Calculated properties

| formula | symmetry | case | method | remark | result |
|---|---|---|---|---|---|
| wurtzite aluminum nitride | - | nitrogen-hafnium pair (N_{i}–Hf_{Al}), charge state -2 | r²SCAN | such values missed their lab check | initial-state chemical shift of the N 1s binding energy with respect to the defect-free host, averaged over 2 atoms located 3.4 Å from the center of the defect -1.45 eV |
| hexagonal boron nitride | - | hydrogen-nitrogen pair (H_{i}–N_{B}), +1 charge state, lattice parameters fixed at experimental values | r²SCAN | such values missed their lab check | initial-state N 1s BE shift vs. pristine bulk (one atom, 0.5 Å from defect center) 7.94 eV; initial-state chemical shift of the N 1s binding energy with respect to the defect-free host, averaged over 3 atoms located 1.7 Å from the center of the defect 3.08 eV; initial-state N 1s BE shift vs. pristine bulk (one atom, 2.4 Å from defect center) 1.21 eV; initial-state N 1s BE shift vs. pristine bulk (one atom, 3.0 Å from defect center) 1.05 eV |
| wurtzite GaN | P63mc | Al on Ga's site next to Ge on Ga's site, charge +1 | r²SCAN | such values missed their lab check | initial-state N 1s BE shift vs. pristine bulk (one atom, 1.1 Å from defect center) 0.81 eV; initial-state N 1s BE shift vs. pristine bulk (one atom, 2.1 Å from defect center) 0.20 eV; initial-state chemical shift of the N 1s binding energy with respect to the defect-free host, averaged over 2 atoms located 2.5 Å from the center of the defect 0.93 eV; initial-state chemical shift of the N 1s binding energy with respect to the defect-free host, averaged over 2 atoms located 3.0 Å from the center of the defect 0.14 eV; initial-state N 1s BE shift vs. pristine bulk (one atom, 3.3 Å from defect center) 0.93 eV |